Simulation summary

crystal  symmetry  system  method  result
tetragonal Os₂NpSi₂  I4/mmm, #139  -  r2SCAN meta-GGA  net magnetic moment μ 0.73 μB/atom
orthorhombic Cu₂Ge₂SSe₃  Cmmm, #65  fixed Sn₂Ge₂SSe₃ cell  HSE06 hybrid DFT  theoretical band gap 0.00 eV